According to SevenNet-0 (machine-learned potential), HfS₆Zr₅ (P-62m, No. 189) has a formation enthalpy of -1.10 eV per atom.
According to vdW-DF2, Pb3Sn3S2Te4 (P4mm) (remark: doubtful: it includes the strain energy of another functional's geometry) has a formation enthalpy of -0.38 eV per atom.
According to PBEsol, HfInZr₄ (P4/mmm, No. 123) has a formation enthalpy of -0.11 eV per atom.
According to r2SCAN, Ag₈Ni (I4/mmm, No. 139) (remark: doubtful: it includes the strain energy of another functional's geometry) has a formation enthalpy of 0.10 eV per atom.
At the PBEsol level, HfTa3V4 (Cmmm) shows a formation enthalpy of 0.07 eV per atom.
According to SevenNet-0 (machine-learned potential), B₂CoFe₂ (Immm, No. 71) has a formation enthalpy of -0.32 eV per atom.
At the r2SCAN level, CsF₂Tl (Amm2, No. 38) shows a formation enthalpy of -2.34 eV per atom.
According to r2SCAN, MgNOY (Pca2₁, No. 29) has a formation enthalpy of -2.40 eV per atom.
At the MS2 level, AuNaO₄Sr₂ (P4/mmm, No. 123) (remark: doubtful: it includes the strain energy of another functional's geometry) shows a formation enthalpy of -1.80 eV per atom.
At the OFR2 level, BaO₈P₂Pb₂ (R3m, No. 160) shows a formation enthalpy of -2.25 eV per atom.
At the TPSS level, PbAg2GeS3Se (P21) (remark: doubtful: it includes the strain energy of another functional's geometry) shows a formation enthalpy of -0.27 eV per atom.
At the PBEsol level, Ru3Ir2Si5 (C2/m) shows a formation enthalpy of -0.59 eV per atom.
According to optPBE-vdW, Co₂Fe₈PdPt (C2/m, No. 12) (remark: doubtful: it includes the strain energy of another functional's geometry) has a formation enthalpy of 0.04 eV per atom.
According to r2SCAN, ClI₅K₂Na₄ (C2/m, No. 12) has a formation enthalpy of -1.72 eV per atom.
At the HSE06 level, BeSeTeZn (Ima2, No. 46) shows a formation enthalpy of -0.67 eV per atom.
According to r2SCAN, NTi₃ (P6₃22, No. 182) has a formation enthalpy of -1.10 eV per atom.
According to HSE06, CaPb4Te2Se3 (Cm) has a formation enthalpy of -0.83 eV per atom.
According to AM05, InY₂Zn (Imm2, No. 44) (remark: doubtful: it includes the strain energy of another functional's geometry) has a formation enthalpy of -0.36 eV per atom.
According to SCAN, C₂SiTa (R3m, No. 160) (remark: doubtful: it includes the strain energy of another functional's geometry) has a formation enthalpy of 0.37 eV per atom.
At the PBEsol level, AgCo₂Cu₂Ni (Amm2, No. 38) shows a formation enthalpy of 0.27 eV per atom.
According to MACE-MPA-0 (machine-learned potential), AlCo₄GaZr₄ (C2/m, No. 12) has a formation enthalpy of -0.48 eV per atom.
According to PBEsol, Co₄Ge₆Hf (I-42m, No. 121) has a formation enthalpy of -0.36 eV per atom.
At the LDA level, Ge₂PtSr (R-3m, No. 166) (remark: doubtful: it includes the strain energy of another functional's geometry) shows a formation enthalpy of -0.73 eV per atom.
At the PBEsol level, MnRu5Al4 (P4/mmm) shows a formation enthalpy of -0.51 eV per atom.